Computed values

amorphous Hf2Si2O5N2, one Ar atom, at one cell's lowest site, centred 2.61 Å from the nearest atom of the undisturbed glass, closest contact Ar to O 2.81 Å, at rest
functional: r2SCAN+rVV10
remark: a learned potential made the glass
rigid-host harmonic ω$_{max}$ of the guest: 170 cm-1
rigid-host harmonic frequency ω of guest mode 2 (in descending order of frequency): 130 cm-1
3rd highest harmonic normal-mode frequency of the gas species with the glass network fixed: 100 cm-1

MgAl$_2$O$_4$ glass, one H2 molecule, at one cell's bottleneck, in a ring of 3 Al, 1 Mg and 4 O atoms, centred 1.68 Å from the nearest atom of the undisturbed glass, closest contact H to Al 1.89 Å, at the transition state
functional: r2SCAN+rVV10
remark: a learned potential made the glass
rigid-host harmonic ω$_{max}$ of the guest: 4340 cm-1
rigid-host harmonic frequency ω of guest mode 2 (in descending order of frequency): 1250 cm-1
3rd highest harmonic normal-mode frequency of the gas species with the glass network fixed: 1020 cm-1
4th highest harmonic vibrational wavenumber of the guest in the rigid glass: 820 cm-1
5th highest harmonic vibrational wavenumber of the guest in the rigid glass: 450 cm-1

amorphous Ta3N5, one He atom, at one cell's bottleneck, in a ring of 5 Ta and 5 N atoms, centred 1.91 Å from the nearest atom of the undisturbed glass, closest contact He to Ta 2.10 Å, at the transition state
functional: r2SCAN+rVV10
remark: a learned potential made the glass; bonds of the glass change
rigid-host harmonic ω$_{max}$ of the guest: 710 cm-1
rigid-host harmonic frequency ω of guest mode 2 (in descending order of frequency): 450 cm-1

LaAlO$_3$ glass, one Ar atom, at one cell's lowest site, centred 2.12 Å from the nearest atom of the undisturbed glass, closest contact Ar to O 2.85 Å, at rest
functional: r2SCAN+rVV10
remark: a learned potential made the glass; bonds of the glass change; counted from a lower form of the glass; a structure isn't fully relaxed
rigid-host harmonic ω$_{max}$ of the guest: 170 cm-1
rigid-host harmonic frequency ω of guest mode 2 (in descending order of frequency): 160 cm-1
3rd highest harmonic normal-mode frequency of the gas species with the glass network fixed: 110 cm-1

As$_2$Se$_3$ glass, one He atom, at one cell's lowest site, centred 2.81 Å from the nearest atom of the undisturbed glass, closest contact He to Se 3.12 Å, at rest
functional: r2SCAN+rVV10
remark: a learned potential made the glass
rigid-host harmonic ω$_{max}$ of the guest: 190 cm-1
rigid-host harmonic frequency ω of guest mode 2 (in descending order of frequency): 130 cm-1
3rd highest harmonic normal-mode frequency of the gas species with the glass network fixed: 110 cm-1